- antipolar orthorhombic Pbca ZrO₂ with a magnesium cation fraction of 3.12% and a compensating oxygen-vacancy concentration of 1.56% of O sites, clamped to the polar phase's (001) plane at +2% biaxial strain, in its own lowest orientation, one quasi-random Zr31MgO63 cell: r2SCAN+rVV10 effective number of nearest neighbors of Mg 5.7, mean bond length of magnesium atoms 2.152 Å, effective number of nearest neighbors of Zr 6.7, mean bond length of zirconium atoms 2.158 Å, effective number of nearest neighbors of O 3.4, mean bond length of oxygen atoms 2.156 Å
- rocksalt MgO with 2 Mg replaced by Be in a supercell of 16 formula units, one quasi-random cell, (111) film at +1% biaxial strain, space group P1: r2SCAN+rVV10 (remark: not checked against measurements) effective number of neighbours coordinating magnesium 5.8, Δr_max(Mg) from the ideal site 0.13 Å, Δr_max(O) from the ideal site 0.21 Å
- antipolar orthorhombic Pbca Hf₀.₅Zr₀.₅O₂ with a magnesium cation fraction of 3.12% and a compensating oxygen-vacancy concentration of 1.56% of O sites, clamped to the polar phase's (001) plane at +2% biaxial strain, in its own lowest orientation, one quasi-random Zr16Hf15MgO63 cell: r2SCAN+rVV10 effective number of nearest neighbors of Mg 5.8, mean bond length of magnesium atoms 2.151 Å, effective number of nearest neighbors of Hf 6.7, mean bond length of hafnium atoms 2.139 Å, effective number of nearest neighbors of Zr 6.7, mean bond length of zirconium atoms 2.160 Å
- polar orthorhombic (Pca21) HfO2 with Mg on 3.12% of the cation sites and compensating vacancies on 1.56% of the O sites, clamped to the polar phase's (001) plane at +3% biaxial strain, in its own lowest orientation, one quasi-random Hf31MgO63 cell: r2SCAN+rVV10 effective number of nearest neighbors of Mg 5.0, mean bond length of magnesium atoms 2.090 Å, effective number of nearest neighbors of Hf 6.5, mean bond length of hafnium atoms 2.136 Å, effective number of nearest neighbors of O 3.3, mean bond length of oxygen atoms 2.135 Å